First-principles data

compound; system; functional; remark; result
a-InGaZnO₄ (low density, 4.75 g/cc); O atom (bonded to 1 In, 1 Ga and 1 Zn at 1.86 to 2.09 Å), defect-free, melt-quenched sample 8; DFT (r2SCAN); "such values missed their lab check; a learned potential made the glass"; "¹⁷O C_Q 5.12 MHz; quadrupolar asymmetry parameter η_Q 0.53"
reaction MoO2Cl2(g) + 2/3 NH3(g) → Mo(s) + 1/3 N2(g) + O2(g) + 2 HCl(g); -; CCSD(T) with measured sublimation enthalpies; -; reaction enthalpy at 298 K 4.72 eV
thiophene adsorbed on bare β-Mo2N(001); coverage 0.69 per nm², intact; rev-vdW-DF2; the surface is metastable, as it has a lower form; shortest bond length between an S atom of the adsorbate and an Mo atom of the surface 2.53 Å
ZrO₂:Si in the polar orthorhombic phase at 6.25% cation substitution, the dopants filling adjacent (010) cation planes in turn; zero stress, Zr₃₀Si₂O₆₄ supercell, lowest-energy unconstrained polarization switching path found for 32 formula units; DFT-LDA; not checked against measurements; barrier height for polarization switching 43.1 meV per formula unit
aqueous conversion of [MoO2(C4H4O5)(H2O)2] (distorted octahedral, singlet, ligand bound by 1 alcohol O and 1 carboxyl O, protonated at carboxyl O) to [MoO2(C4H5O5)(OH)(H2O)] (octahedral, singlet, ligand bound by 1 alcohol OH and 1 carboxyl O, protonated at carboxyl O and coordinated alcohol O); "balanced by liquid water; ligand, in any protonation state: L-malate"; r²SCAN-D4/SMD//B3LYP-D4 with no outer waters; not checked against measurements; standard Gibbs free energy change at 25 °C -1.4 kJ mol⁻¹
perovskite SrTiO3 with 1 Hf for Ti in 4 formula units; (001) film clamped to the lattice of SrMoO3, space group P1; DFT (PBEsol); "not checked against measurements; for one orientation of the dopants"; "lowest non-acoustic phonon frequency at the gamma point (20-atom cell, LO-TO splitting omitted) 34 cm-1; highest zone-centre optical phonon frequency in the 20-atom cell without LO-TO splitting 824 cm-1"
polar orthorhombic (Pca21) ZrO2 with Y on 12.5% of the cation sites and Mo on 6.25% of the cation sites; stress-free, one quasi-random Zr26Y4Mo2O64 cell; hybrid DFT (HSE06); "not checked against measurements; uncertain, as one strain is very soft"; "Hill-averaged bulk modulus 132 GPa; Hill-averaged shear modulus 78 GPa"
the gas-phase reaction SiCl3(CH2CH2CH3) + Si(NH2)4 → Si(NH2)3(NHSiCl2(CH2CH2CH3)) + HCl; "second reactant: a molecular model of an amino group; surface modeled: silicon nitride"; PW6B95-D3(BJ)//ωB97X-D3(BJ); not checked against measurements; singlet TS enthalpy at 298 K with respect to the isolated reactants (step 2 of 2) -4.8 kJ mol⁻¹